First-principles data

* tetragonal Dy-Ru-Pb compound DyRu₂Pb₂ [#139]: PET-OMat-S (machine-learned potential) (remark: without LO-TO splitting) highest zone-center phonon frequency 214 cm-1
* orthorhombic Hf₂SnGeO₈ [#47]: SevenNet-0 (machine-learned potential) formation energy -2.58 eV/atom
* rhombohedral MoBiF₆ (molybdenum bismuth fluoride) [#148]: r2SCAN50 net magnetic moment 0.38 μB/atom
* tetragonal Cr-Rh-Cu-Al compound CrRh₄CuAl₂ [#123]: PBEsol formation energy -0.55 eV/atom
* tetragonal Mo₄CrSi₃ (molybdenum chromium silicide) [#140], biaxial ε_∥ = -0.5%, (100) plane: r²SCAN density of states within about 0.4 eV of the Fermi level 0.647 states/eV per atom, energy relative to the unstrained cell 1.040 meV/atom, mean in-plane stress, positive in tension -2.340 GPa
* trigonal CoPtPd₂Si₅ (cobalt platinum palladium silicide) [#156], ε_[0001] = -1.5%, uniaxial: r²SCAN mean transverse strain 0.578 %
* orthorhombic Nb-Ir-Rh compound Nb₄Ir₃Rh [#47]: r2SCAN+rVV10 volume 15.7 Å³/atom
* orthorhombic TiRhP (titanium rhodium phosphide) [#62]: r2SCAN+SOC (remark: doubtful: it includes the strain energy of another functional's geometry) formation energy -1.25 eV/atom